First-principles data

Formula  Space group  Method  Result  expt.
Mg2HgCdS4  I-42m  DFT-r2SCAN  volume 24.0 Å3/atom  -
ScTiNi2  P4/mmm  a calculation of the electrons' pair interaction (RPA screening on LDA's bands)  Coulomb parameter μ 0.39  -
Zn2Ga10SiAs2Te13  P1  DFT-r2SCAN  bulk modulus 23 GPa  -
tetragonal BaMoO4  -  DFT-r2SCAN  volumetric mass density 4.91 g/cm3; formation energy ΔE_cp relative to the most competing phases -116 meV per atom; E_coh per atom 5.93 eV per atom  density 4.975 g/cm³ (298 K)